With r2SCAN, of the electrons alone, we obtain for LaAcI2Br4 (Pm) an optical anisotropy Δn of 0.101 and a refraction index of 2.072.
Calculations on alpha-PbF2 (Pnma) with HSE06, of the electrons alone, at long wavelengths yield an optical anisotropy Δn of 0.050 and a refraction index of 1.781. When it is measured, the refractive index is 1.83 (orthorhombic, powder, average index).
With r2SCAN, of the electrons alone, we obtain for SrPbI4 (Pmc2_1) an optical anisotropy Δn of 0.119 and a refraction index of 2.357.
With HSE06, of the electrons alone, at long wavelengths, we obtain for Sr2AuSb (Fm-3m) an optical anisotropy Δn of 0.000 and a refraction index of 4.250.
Calculations on RbGeBr3 (R3c) with r2SCAN, of the electrons alone, at long wavelengths yield an optical anisotropy Δn of 0.055 and a refraction index of 2.252.
Calculations on Tl2CdTe2 (Cmc2_1) with r2SCAN, of the electrons alone, at long wavelengths yield an optical anisotropy Δn of 0.188 and a refraction index of 3.270.
Calculations on NaCa(BF4)3 (P312) with r2SCAN, of the electrons alone, at long wavelengths yield an optical anisotropy Δn of 0.020 and a refraction index of 1.252.
Calculations on K3SbTe3 (P2_13) with r2SCAN, of the electrons alone yield an optical anisotropy Δn of 0.000 and a refraction index of 2.197.